DFT results

Calculations on *SiH₂CH₃ → *SiHCH₃ + *H on NbSi₂(10-12) (Si-terminated) with rev-vdW-DF2 (remark: not checked against measurements) yield a ΔE of reaction with adsorbates at infinite separation of -0.34 eV.
With r²SCAN+rVV10, we obtain for t-Hf₀.₅Zr₀.₅O₂:Sc (P42/nmc) with 18.8% Sc on the cation sublattice and 4.69% charge-compensating V_O on the O sublattice (0 GPa, Hf₁₃Zr₁₃Sc₆O₆₁ quasirandom supercell, single configuration) (remark: the tetragonal cell is distorted, and is tetragonal only on average; nearer to cubic than to tetragonal) a mean Z* of Sc of 3.94 e, a mean Z* of Hf of 5.23 e, a mean Z* of Zr of 5.33 e and a mean Z* of O of -2.64 e.
Calculations on the I2 stacking fault on (0001) in ZnO [P63mc] (with 2×10²⁰ free holes per cm³) with DFT-r2SCAN (remark: not checked against measurements) yield a fault energy per unit area of 67.8 mJ/m².
Calculations on the reaction N-ZrCl3* + NH3 → N-ZrCl2(NH2)* + HCl (co-reactant's ligand exchange; following N-H* + ZrCl4 → N-ZrCl3* + HCl; the grafted Zr is bonded to one N and three NH2 of the surface) on β-phase Si₃N₄(0001) with surface group densities of 6.0 nm⁻² (NH₂) and 6.0 nm⁻² (NH) (1.50 nm² supercell) with HSE06-D3(BJ)//r²SCAN+rVV10 (remark: not checked against measurements) yield an adsorption energy of the reactant before it reacts (negative values mean binding) of -0.50 eV, an energy of reaction between isolated reactants and isolated products of 1.38 eV, a best-site reaction energy including product desorption, from separated reactants to separated products (best of the sites found) of 1.27 eV, a reaction energy from separated reactants to adsorbed products, before desorption of 0.89 eV and a desorption energy of the gaseous product of 0.49 eV.
Calculations on the reaction In(CH3)3(g) + H* → In(CH3)2* + CH4(g) (exchange with a surface group; the molecule's C atom bonds to the surface group's H atom, and the rest of the molecule stays on the surface) at a surface N adatom on H-covered GaN(0001)-2×2 with N adatoms (1.05 nm² cell) with r²SCAN+rVV10 yield a R(C-H) in the transition-state geometry, new bond of 1.44 Å, a TS bond length of the In–C bond that is cleaved of 2.46 Å, a TS bond length of the N–H bond that is cleaved of 1.33 Å and a lower bound on ν‡ (imaginary mode, absolute value) of 1438 cm-1.
With detailed balance with unit sticking on rev-vdW-DF2, we obtain for Al(CH3)2Cl adsorbed on Al-terminated RuAl(100) (remark: this method missed its lab check on binding energies) a log10(k_des/s⁻¹) at 200 °C of 0.4, a log10(k_des/s⁻¹) at 300 °C of 3.6 and a log10(k_des/s⁻¹) at 400 °C of 5.7.
With CCSD(T)//ωB97X-D3(BJ), we obtain for dissociative electron ionisation of an isolated OAc molecule giving neutral CH₃CO, O⁺ and 2 outgoing electrons (parent molecule: the neutral radical of the acetato ligand) (remark: not checked against measurements) a thermochemical onset at 0 K of 17.81 eV.
Calculations on interstitial H next to interstitial H in monoclinic HfO2 [P21/c] (net spin 1 μB at charge +1 and 0 μB at charge 0, in a metastable form at charge 0) with HISS (remark: one charge is never the lowest (negative U); a lower electronic state was found; such values missed their lab check) yield a Franck–Condon energy EFC in final charge state +1, from the ground-state geometry of initial charge state 0 of 0.88 eV, a Huang–Rhys factor in charge state +1, starting from the geometry of charge state 0 of 24, an effective phonon energy ħΩ in charge state +1, along the +1/0 configuration coordinate of 28 meV, a Franck–Condon energy EFC in final charge state 0, from the ground-state geometry of initial charge state +1 of 0.62 eV, a Huang–Rhys factor in charge state 0, starting from the geometry of charge state +1 of 16 and an effective phonon energy ħΩ in charge state 0, along the +1/0 configuration coordinate of 27 meV.
Calculations on the reaction Hf(NMe2)4 → Hf(NMe2)3* + NMe2* (Hf(NMe2)4 = tetrakis(dimethylamido)hafnium) on amorphous WO3 with 4.1 OH per nm² (a model of tungsten's native oxide) (1.46 nm² cell) with optB88-vdW//r²SCAN+rVV10 (remark: not checked against measurements; one patch of a glass that a learned potential made) yield an adsorbed-product state energy with respect to the isolated reactants of -2.22 eV.
With B2GP-PLYP-D3(BJ)//ωB97X-D3(BJ), we obtain for the gas-phase dissociative ionization e⁻ + TMCTS → C3H13O4Si4⁺ (SMILES C[SiH]1O[SiH]O[SiH](C)O[SiH](C)O1) (rearranged) + CH3 + 2 e⁻ (parent molecule: 2,4,6,8-tetramethylcyclotetrasiloxane) (remark: not checked against measurements) a thermochemical onset at 0 K of 9.49 eV.
Calculations on the reaction O-InMe2* + O → O-InMe(CH2)* + OH (hydrogen abstraction by a radical; following O-H* + InMe3 → O-InMe2* + CH4; the grafted In is bonded to one O and one OH of the surface) on hydroxylated bixbyite In2O3(111), with 3.4 bridging OH per nm² (1.78 nm² cell) with rev-vdW-DF2//r²SCAN+rVV10 (remark: not checked against measurements) yield an energy of reaction between isolated reactants and isolated products of -0.19 eV.
With optB88-vdW on rev-vdW-DF2 geometries, we obtain for an ordered monolayer of the thiol C11H24S (R-SH → RS* + H*, R = undecyl, H* on a surface anion) on unmodified Cu₂O (111) surface (remark: not checked against measurements; a non-stoichiometric surface may be more stable; a small difference, which magnifies errors; at one density or more, the molecules pull a cation off the surface, and may etch it; at one density or more, includes a rearrangement of the surface) a ΔE per added molecule (3.23 → 4.84 molecules/nm², ΔE < 0 favorable) of -3.0 eV.
With r²SCAN on HSE06 geometries, we obtain for interstitial As in zinc-blende GaAs [F-43m] (charge 0, spin 1/2, about Cs symmetry, nucleus: Ga with 4 As at 2.35 to 2.50 Å, 2.35 Å from the atom with the most spin) (remark: the isotropic part lacks core polarization; in a test radical the isotropic part was over 25% off the all-electron value) a ⁶⁹Ga isotropic hyperfine coupling of -38.5 MHz and an axial hyperfine coupling constant b of ⁶⁹Ga (with A∥ = a + 2b) of -1.97 MHz.
With r²SCAN+rVV10//rev-vdW-DF2, we obtain for CHNC on the silicon-terminated IrSi(011) surface, Miller index referred to axes b < a < c (remark: the same calculation in rev-vdW-DF2 missed its lab check) an E_form (ref. CH₄(g), NH₃(g), H₂(g)) of 4.22 eV.
With PBE0-D3(BJ), we obtain for gaseous CH2CHCHCH2 a r_min(C–H) of 1.080 Å, a length of the longest C-H bond of 1.09 Å, a shortest C-C distance of 1.330 Å and a longest C-C bond length of 1.45 Å.
With scalar-relativistic r²SCAN, we obtain for the Be–Co pair (neutral atoms, isolated) (lowest electronic state found, head-on collision, vs. center-of-mass energy) (remark: not checked against measurements; r2SCAN's free Co atom has a configuration that isn't the lowest in CCSD(T)) a minimum interatomic separation R_min in a collision at 1 eV of 1.391 Å, a minimum interatomic separation R_min in a collision at 3 eV of 1.274 Å, a minimum interatomic separation R_min in a collision at 10 eV of 1.078 Å, a minimum interatomic separation R_min in a collision at 30 eV of 0.863 Å and a minimum interatomic separation R_min in a collision at 100 eV of 0.650 Å.